{"formula": "Zn3PdBa", "sg": "I4mm", "xc": "GGA-PBEsol", "average DOS within approximately ±0.2 eV of the Fermi level [states/eV per atom]": 0.501, "direction-averaged Drude plasma frequency [eV]": 5.241, "intraband plasma energy for polarisation parallel to the basal plane [eV]": 5.719, "ω_p ∥ c [eV]": 4.122, "ρ × λ (directional average) [10⁻¹⁶ Ω m²]": 12.20, "bulk resistivity × MFP, basal plane [10⁻¹⁶ Ω m²]": 10.52}
{"formula": "Sn2MgSe2Te", "sg": "P3m1", "xc": "GGA-PBEsol", "calculated band-gap energy [eV]": 0.00}
{"formula": "L12 Pt3Sn", "sg": "Pm-3m", "case": "+1% biaxial strain in the (111) plane, other dimensions held", "xc": "MACE-MPA-0 (machine-learned potential)", "remark": "without LO-TO splitting", "highest optical phonon frequency at Γ [1/cm]": 150}
{"formula": "Sr2OS", "sg": "R-3m", "xc": "DFT-LDA", "remark": "doubtful: it includes the strain energy of another functional's geometry", "formation energy per atom [eV/atom]": -2.57}
{"formula": "ZnCd3Te4", "sg": "Amm2", "case": "+3% uniaxial strain along [100], other dimensions held", "xc": "PBE0-1/3", "remark": "without LO-TO splitting", "highest optical phonon frequency at Γ [1/cm]": 157}
{"formula": "ZnHgMgSe3", "sg": "Pmm2", "xc": "r²SCAN", "lowest optical phonon frequency at Γ (imaginary shown as negative) [1/cm]": 21.46, "direction-averaged lattice contribution to the thermal conductivity at 300 K [W/(m K)]": 1.704, "mean κ_lat of the monoisotopic crystal at T = 300 K [W/(m K)]": 1.745}
{"formula": "AlGa3Zn2O8", "sg": "R-3m", "case": "+1.5% biaxial strain in the (0001) plane", "xc": "GGA-PBEsol", "lowest optical phonon frequency at Γ (imaginary shown as negative) [1/cm]": 131.3, "average high-frequency dielectric constant": 4.102, "n_avg (long-wavelength limit, mean over directions)": 2.025, "birefringence (n_e − n_o)": -0.038}
{"formula": "VNbO5", "sg": "Pmn21", "case": "+1.6% biaxial strain in the (001) plane", "xc": "r²SCAN", "strain energy per atom [meV per atom]": 3.339, "mean in-plane stress (negative in compression) [GPa]": 2.460}
{"formula": "Mo3TaNb2", "sg": "P4mm", "xc": "HSEsol", "calculated band-gap energy [eV]": 0.00}
{"formula": "AlRh2B2", "sg": "I4/mmm", "xc": "WC", "average DOS within approximately ±0.2 eV of the Fermi level [states/eV per atom]": 0.361}
{"formula": "In6P3As2Sb", "sg": "P3m1", "xc": "GGA-PBEsol", "C44 [GPa]": 21.80, "Poisson's ratio ν_H in the Hill approximation": 0.303, "Vickers hardness (empirical model) [GPa]": 3.908, "polycrystalline longitudinal sound velocity [km s⁻¹]": 4.177, "polycrystalline transverse sound velocity [km s⁻¹]": 2.220, "Debye temperature derived from elastic moduli [K]": 243.9}
{"formula": "MoFe8", "sg": "I4/mmm", "case": "on the lattice of MoCr8", "xc": "PET-OMat-S (machine-learned potential)", "remark": "without LO-TO splitting", "highest optical phonon frequency at Γ [1/cm]": 286}
{"formula": "Au2HgSiS3Te", "sg": "Cm", "xc": "r²SCAN", "unit-cell parameter a [angstrom]": 9.116, "lattice constant b [angstrom]": 7.723, "unit cell dimension c [angstrom]": 7.179, "crystallographic density D_x [g/cm³]": 6.925, "mean nearest-neighbor separation [angstrom]": 2.305, "angle between the a and c axes of the conventional cell [degrees]": 126.6}
{"formula": "CsRbO6", "sg": "Cmmm", "xc": "r²SCAN", "lowest optical phonon frequency at Γ (imaginary shown as negative) [1/cm]": 29.59}
{"formula": "Y4S4TeSe", "sg": "C2/m", "xc": "GGA-PBEsol", "remark": "without LO-TO splitting", "highest optical phonon frequency at Γ [1/cm]": 319}
{"formula": "magnesium metastannate", "sg": "Cmcm", "xc": "GGA-PBEsol", "lowest optical phonon frequency at Γ (imaginary shown as negative) [1/cm]": -66.03, "average high-frequency dielectric constant": 4.257, "n_avg (long-wavelength limit, mean over directions)": 2.063}
{"formula": "ZnInNO", "sg": "Pmc21", "xc": "r²SCAN", "unit-cell parameter a [angstrom]": 3.453, "lattice constant b [angstrom]": 5.809, "unit cell dimension c [angstrom]": 5.452, "crystallographic density D_x [g/cm³]": 6.384, "mean nearest-neighbor separation [angstrom]": 2.032}
{"formula": "GaIn2AsP2", "sg": "Cm", "xc": "HSE", "calculated band-gap energy [eV]": 0.00}
{"formula": "ZnC4H4S4", "sg": "C2", "xc": "PET-MAD-S 1.6 (machine-learned potential)", "atomic volume [Å^3/atom]": 16.7}
{"formula": "WTiCdO6", "sg": "P312", "xc": "PET-OMAD-S+D3(BJ) (machine-learned potential)", "arithmetic mean of the Voigt and Reuss shear moduli [GPa]": 54.78, "Hill Young's modulus E_H [GPa]": 144.8, "C11 [GPa]": 283.0, "C12 [GPa]": 150.0, "C13 [GPa]": 83.01, "C33 [GPa]": 138.0}
{"formula": "Ti4N3", "sg": "R-3m", "xc": "GGA-PBEsol", "average DOS within approximately ±0.2 eV of the Fermi level [states/eV per atom]": 0.582}
{"formula": "Ga5N4", "sg": "R-3m", "xc": "r2SCAN+D3(BJ)", "lowest optical phonon frequency at Γ (imaginary shown as negative) [1/cm]": 61.54}
{"formula": "MoWSn2Se8", "sg": "P3m1", "case": "on the lattice of Sn2WMoS8", "xc": "r2SCAN+SOC", "average DOS within approximately ±0.4 eV of the Fermi level [states/eV per atom]": 0.236}
{"formula": "TaCr2", "sg": "Fd-3m", "case": "+2% uniaxial strain along [111], other dimensions held", "xc": "r²SCAN", "calculated band-gap energy [eV]": 0.00}